First-principles data

## Ge(100)-(2×1), with one Br on each dimer atom, etch step (*Ge)2(*GeBr)GeBr + Br2(g) → (*Ge)2GeBr2 + *GeBr2 (Br2 breaking the Ge-Ge dimer bond), 1.28 nm² cell
transition-state theory on r²SCAN+rVV10 results
remark: this method missed its lab check on barriers; a lower path may exist
log10 of the rate of crossing the barrier in s⁻¹ (from the gas at 1 Torr, per free site, 25 °C): -4.7
log10 of the rate of crossing the barrier in s⁻¹ (from the gas at 1 Torr, per free site, 250 °C): -1.8
log10 of the rate of crossing the barrier in s⁻¹ (from the gas at 1 Torr, per free site, 600 °C): -0.1
log10 of the rate constant of crossing the barrier in s⁻¹ (from the adsorbed state, 25 °C): 2.0
log10 of the rate constant of crossing the barrier in s⁻¹ (from the adsorbed state, 250 °C): 6.4
log10 of the rate constant of crossing the barrier in s⁻¹ (from the adsorbed state, 600 °C): 8.7

## cleavage of the AlCl–H bond in gas-phase AlHCl
B2GP-PLYP-D3(BJ)//ωB97X-D3(BJ) results
remark: not checked against measurements
bond dissociation energy at 0 K: 1.47 eV

## gas-phase ligand exchange Rh(C2H4)2Cp + AlCl3 → Rh(C2H4)2Cl + AlCpCl2
ωB97X-D3(BJ) results
reaction entropy at 298 K and 1 bar: 23.9 J/(mol K)
zero-point contribution to the reaction enthalpy: -1.4 kJ/mol

## bare Cu(111) surface, reaction RuO4 → RuO3* + O* at a full inhibitor layer of acetylacetone (enol) (bound by Hacac → C5H7O2* + ½ H2; 2.7 per nm²), 1.48 nm² supercell, gas pressure 10 Pa
transition-state theory on optB88-vdW//r²SCAN+rVV10 results
remark: not checked against measurements; the inhibitors move aside, over an unknown barrier; with estimated vibrations
Arrhenius activation energy of the reaction from the adsorbed state (250 °C): 0.76 eV
log10 of the rate constant of the reaction from the adsorbed state in s⁻¹ (250 °C): 5.9
log10 of the reverse rate constant in s⁻¹ (250 °C): 11.4
log10 of the forward rate per site in s⁻¹, ignoring the reverse reaction (250 °C): 4.2

## Σ = 17 symmetrical [001] tilt boundary on the (410) plane in f.c.c. iridium
r²SCAN results
remark: not checked against measurements
work of separation: 4.58 J/m²

## β-Ga2O3 in #12, point defect N_O, O site, CN = 3 (Ga), d_avg = 1.91 Å, M = 0 μB (q = +3), 1 μB (q = +2), metastable at q = +3
r²SCAN results
remark: one charge is never the lowest (negative U); a lower electronic state was found; one charge would lose its carrier to a band; from an extrapolated curve; such values missed their lab check
relaxation energy (charge +3, from the geometry of charge +2): 0.99 eV
Huang Rhys factor (charge +3, from the geometry of charge +2): 26

## hydrogen interstitial in the subsurface region of RuAl(100) (Al-terminated), most stable subsurface site within 2.15 Å of the surface, 1.4 H per nm²
r²SCAN+rVV10 on rescaled rev-vdW-DF2 geometries results
remark: the same calculation in rev-vdW-DF2 missed its lab check on pure metals; has an imaginary mode, so a lower structure may lie near
absorption energy (H taken from gaseous ½ H2, negative if exothermic): 0.44 eV
energy relative to H on the surface: 0.65 eV

## interstitial O near the interface of amorphous HfO2 on amorphous In3GaZn2O8, 5.9 Å into the amorphous HfO2 from interface 1, bonded to 2 Hf + 1 O at charge +2, bonded to 3 Hf at charge -2
TASK results
remark: one site in one model; the glass itself may hold the carrier; includes a wider rearrangement of the stack; the defect moves or rebonds away from this site; not converged with the cell's size; the same calculation in HSE06 missed its lab check
transition level above valence band of amorphous In3GaZn2O8 (0/-2): 0.33 eV

## non-crystalline In-Zn oxide of metal composition In:Zn = 1:1, H atom (of a hydroxyl; nearest O at 0.972 and 1.80 Å; its O has Zn at 2.11 Å (which has 5 O), In at 2.19 Å (6 O), In at 2.40 Å (6 O)) at interstitial H (charge -1; as a hydroxyl; nearest metals Zn at 2.2 Å, Zn at 2.4 Å, In at 2.6 Å, In at 2.6 Å and In at 2.7 Å)
HSE06 on r²SCAN geometries results
remark: such values missed their lab check, which had only other elements; a learned potential made the glass; metals trap two of the electrons, and in HSE06 such forms are almost never as stable as charge +1; includes a lasting rearrangement of the glass
quadrupole coupling C_Q of ²H: 0.269 MHz
field-gradient asymmetry η: 0.03

## Rh in #225, tensile loading in the [110] direction, uniaxial stress state
r²SCAN results
distance between the Rh-Rh neighbours that the load stretches most (at 0% tensile strain): 2.687 Å
distance between the Rh-Rh neighbours that the load stretches most (at 1% tensile strain): 2.714 Å
distance between the Rh-Rh neighbours that the load stretches most (at 2.5% tensile strain): 2.754 Å
distance between the Rh-Rh neighbours that the load stretches most (at 5% tensile strain): 2.822 Å
distance between the Rh-Rh neighbours that the load stretches most (at 7.5% tensile strain): 2.889 Å
distance between the Rh-Rh neighbours that the load stretches most (at 8.8% tensile strain): 2.922 Å

## pristine Mo(110), surface Mo atom (bonded to 10 Mo, and to Cl and Ti of the adsorbate; 0.1 Å above the adsorbate-free surface's top heavy atom; one of 3 alike) beside the adsorbed product of the step TiCl3* → TiCl2* + Cl* (earlier: TiCl4 dissociates at its bond to Cl), adsorbed at an areal density of 0.89/nm²
RPBE ΔSCF on r²SCAN+rVV10 geometries results
remark: its lab check passed, but had no case like this; the product may have lower forms
core-level Mo 3d5/2 binding energy (from the Fermi level, calibrated to one measured line): 227.74 eV
core-level Mo 3d5/2 binding-energy shift (relative to the substrate's own line): -0.16 eV

## monoclinic HfO2 in #14, point defect Bi_Hf, overall spin moment 0 μB when the defect charge is +1, 1 μB when it is 0
r²SCAN results
remark: one charge is never the lowest (negative U)
mass-weighted displacement ΔQ between the charge states (+1/0): 1.50 amu^½ Å
largest displacement of an atom between the charge states (+1/0): 0.12 Å

## NH* + O* → OH* + N* on an Al/Ir-terminated IrAl(110) slab
optB88-vdW//rev-vdW-DF2 results
remark: the same calculation in rev-vdW-DF2 missed its lab check
activation barrier from the separately adsorbed reactants: 1.70 eV

## C_i near the SiO2/4H-SiC interface, polar (0001) and (000-1) faces, 0.9 Å into the amorphous SiO2 from interface 1, the Si face, (0001), of 4H-SiC against SiO2, bonded to 1 C + 1 O + 1 Si at charge +2, bonded to 1 C + 2 Si at charge -2
HSE06 results
remark: one site in one model; the defect moves or rebonds away from this site; this method missed its lab check
transition level above valence band of 4H-SiC (+2/+1): 0.99 eV
transition level below conduction band of 4H-SiC (+2/+1): 2.15 eV
transition level above valence band of amorphous SiO2 (+2/+1): 3.21 eV
transition level below conduction band of amorphous SiO2 (+2/+1): 4.27 eV
transition level above valence band of 4H-SiC (+1/0): 1.61 eV
transition level below conduction band of 4H-SiC (+1/0): 1.52 eV

## InGaZnO4 in the amorphous phase, Ga atom (bonded to 4 O; 3.69 Å from the defect) at an O vacancy (charge 0; the missing O was bonded to 3 In and 1 Ga; nearest metals In at 1.5 Å, In at 2.1 Å, Ga at 2.5 Å, In at 2.8 Å and Ga at 3.5 Å)
r²SCAN results
remark: such values missed their lab check; a learned potential made the glass
quadrupole coupling C_Q of ⁷¹Ga: -12.4 MHz
field-gradient asymmetry η: 0.38

## single tantalum atom substituted into the ruthenium lattice 0.7 Å beneath the (10-10) face
RPBE on rescaled rev-vdW-DF2 geometries results
remark: the same calculation in rev-vdW-DF2 missed its lab check on pure metals
substitution energy (Ta taken from solid Ta, Ru returned to solid Ru): -1.14 eV
segregation energy (from the like site 4.6 Å deep, negative if this site is favored): -0.40 eV

## (101) surface of α-cristobalite SiO2 with a single-silanol density of 4.9 nm⁻², C atom (in C12H31MoN4; bonded to 3 H and C; C-C 1.54 Å; one of 3 alike) of the adsorbed product of the step O-H* + Mo(NtBu)2(NMe2)2 → O-Mo(NtBu)(NHtBu)(NMe2)2*, adsorbed at an areal density of 0.61/nm²
HSE06 ΔSCF on r²SCAN+rVV10 geometries results
remark: not checked against measurements; the product may have lower forms
core-level C 1s binding-energy shift (relative to C bonded to 3 H and C in gaseous Mo(NtBu)2(NMe2)2): 0.92 eV

## wurtzite Al0.83Sc0.17N with In on 4.17% of the cation sites, stress-free, one quasi-random Al38Sc8In2N48 cell, single domain
GGA-PBEsol results
remark: not checked against measurements
elastic constant C11: 320 GPa
elastic constant C12: 139 GPa
elastic constant C13: 122 GPa
elastic constant C33: 266 GPa
elastic constant C44: 96 GPa

## O vacancy near the interface of HfO2/SiO2 on Si(001), 1.1 Å into the amorphous SiO2 from interface 1, the upper (001) face of Si against SiO2, total charge 0, reaction: Si-Si + HF → Si-F + H-Si
HSE06 results
remark: one path at one site in one model; may include a change elsewhere in the stack; not checked against measurements
forward barrier: 0.92 eV
reverse barrier: 3.53 eV
reaction energy (final less initial state): -2.61 eV

## cadmium–tungsten neutral-atom pair in isolation, lowest-energy spin-unrestricted solution found
scalar-relativistic r²SCAN results
expectation value of S² (1.5 Å apart): 6.19
expectation value of S² (1.6 Å apart): 6.15
expectation value of S² (1.8 Å apart): 12.02
expectation value of S² (2 Å apart): 12.02
expectation value of S² (2.2 Å apart): 12.02
expectation value of S² (2.4 Å apart): 12.02

## gas-phase reaction Al(CH3)3 + cyclo[OSiH2OSiH2OSiH2OSiH2] → Al(OSiH2OSiH2OSiH2OSiH2CH3)(CH3)2, second reactant: a molecular model of a siloxane ring of four Si; surface modeled: silica
transition-state theory with Eckart tunneling on ωB97M-V//ωB97X-D3(BJ) results
remark: not checked against measurements
log10 of the reaction probability per collision (100 °C, high-pressure limit): -10.5
log10 of the reaction probability per collision (200 °C, high-pressure limit): -9.7
log10 of the reaction probability per collision (300 °C, high-pressure limit): -9.1
log10 of the reaction probability per collision (400 °C, high-pressure limit): -8.7

## amorphous multicomponent oxide with In, Ga and Zn cations in a mole ratio of 5:1:3, O atom (bonded to 2 In and 2 Zn; 2.96 Å from the defect) at interstitial H (charge -1; as a hydroxyl; nearest metals Zn at 2.6 Å, In at 2.8 Å, In at 2.9 Å, In at 3.1 Å and In at 3.1 Å)
r²SCAN results
remark: not checked against measurements; a learned potential made the glass; metals trap two of the electrons, and in HSE06 such forms are almost never as stable as charge +1; includes a lasting rearrangement of the glass; without the cell's charged background, about 0.2 eV higher per unit of positive charge; with the core hole its sign may differ
initial-state O 1s binding-energy shift (relative to its element's mean in the defect-free film): 0.03 eV
initial-state O 1s binding-energy shift (relative to the same atom without the defect): -0.19 eV

## D024 HfPd3 in #194, r2SCAN-relaxed structure
LAK results
ballistic conductance per area (across the (0001) plane): 0.272 ×10¹⁵ S/m²
ballistic conductance per area (across the (10-10) plane): 0.193 ×10¹⁵ S/m²
ballistic conductance per area (across the (11-20) plane): 0.189 ×10¹⁵ S/m²
ballistic conductance per area (across the (10-11) plane): 0.202 ×10¹⁵ S/m²

## gas-phase reaction MoF6 + Si(CH3)(OSiH3)3 → Mo(CH3)F5 + SiF(OSiH3)3, second reactant: a molecular model of a methyl; surface modeled: a low-k organosilicate
transition-state theory with Eckart tunneling on ωB97M-V//ωB97X-D3(BJ) results
remark: not checked against measurements
log10 of the reaction probability per collision (100 °C, high-pressure limit): -33.9
log10 of the reaction probability per collision (200 °C, high-pressure limit): -28.2
log10 of the reaction probability per collision (300 °C, high-pressure limit): -24.4
log10 of the reaction probability per collision (400 °C, high-pressure limit): -21.8

## corundum (Al2O3), H_i–O_i, charge -1, C1 symmetry, atom: the defect's H, with 1 O as neighbours
r²SCAN results
on-site force constant (stiffest axis, with all other atoms held): 32.3 eV/Å²
on-site force constant (middle axis, with all other atoms held): 5.59 eV/Å²
on-site force constant (softest axis, with all other atoms held): 3.14 eV/Å²
harmonic zero-point energy with H less that with D: 90 meV

## free-electron attachment to gas-phase Mo(N2) producing the atomic molybdenum anion and neutral N2
CCSD(T)//ωB97X-D3(BJ) results
remark: not checked against measurements
thermochemical threshold energy at 0 K: -0.70 eV

## amorphous TiO2 with 4.1 OH per nm², reaction [C5H5N]H* + Ru(EtCp)2 → [C5H5N]Ru(EtCp)* + EtCpH (Ru(EtCp)2 = bis(ethylcyclopentadienyl)ruthenium) at a full inhibitor layer of pyridine (bound by pyridine + H* → C5H6N*; 1.4 per nm²), 1.46 nm² cell
rev-vdW-DF2//r²SCAN+rVV10 results
remark: not checked against measurements; one patch of a glass that a learned potential made; the reference layer relaxed to a lower form
transition-state energy (relative to the separated reactants): 1.76 eV
activation barrier (from the adsorbed state): 2.59 eV
reaction energy (from the separated reactants to the adsorbed products): 0.12 eV
reaction energy (from the separated reactants to the separated products): 0.80 eV

## wurtzite Al0.83Sc0.17N with In on 16.7% of the cation sites, stress-free, one quasi-random Al32Sc8In8N48 cell, single domain
r²SCAN results
remark: not checked against measurements
piezoelectric constant e33: 1.65 C/m²
piezoelectric constant e31: -0.62 C/m²
piezoelectric constant e15: -0.32 C/m²
piezoelectric constant e31,f of a clamped film: -1.30 C/m²

## HfIrSn in #189, r2SCAN-relaxed structure
GGA-PBEsol results
ballistic conductance per area (across the (0001) plane): 0.385 ×10¹⁵ S/m²
ballistic conductance per area (across the (10-10) plane): 0.0516 ×10¹⁵ S/m²
ballistic conductance per area (across the (11-20) plane): 0.0516 ×10¹⁵ S/m²
ballistic conductance per area (across the (10-11) plane): 0.333 ×10¹⁵ S/m²

## amorphous WO3 with 4.1 OH per nm² (a model of tungsten's native oxide), reaction C2H3O2* + H2O → AcOH + OH* at a full inhibitor layer of acetic acid (bound by AcOH + OH* → C2H3O2* + H2O; 3.4 per nm²), 1.46 nm² cell, gas at 10 Pa
transition-state theory on HSE06-D3(BJ)//r²SCAN+rVV10 results
remark: r2SCAN+rVV10 missed its lab check on layers' densities and losses; a higher saddle may lie on the way; one patch of a glass that a learned potential made
log10 of the reaction probability per collision (250 °C): -13.9

## β-Si3N4(0001) with 6.0 NH2 and 6.0 NH per nm², reaction N-H* + Zr(NEtMe)4 → N-Zr(NEtMe)3* + HNEtMe (first ligand exchange), 1.50 nm² cell
HSE06-D3(BJ)//r²SCAN+rVV10 results
remark: not checked against measurements
adsorption energy before reaction (negative if bound): -0.98 eV
reaction energy (from the separated reactants to the separated products): -0.78 eV
reaction energy (from the separated reactants to the separated products, at the best site found): -0.78 eV
reaction energy (from the separated reactants to the adsorbed products, before desorption): -0.58 eV

## oxygen–tungsten neutral-atom pair in isolation, lowest-energy electronic state found
scalar-relativistic r²SCAN results
highest occupied orbital energy (1.1 Å apart): -4.55 eV
highest occupied orbital energy (1.2 Å apart): -4.83 eV
highest occupied orbital energy (1.3 Å apart): -5.07 eV
highest occupied orbital energy (1.4 Å apart): -5.28 eV
highest occupied orbital energy (1.5 Å apart): -5.46 eV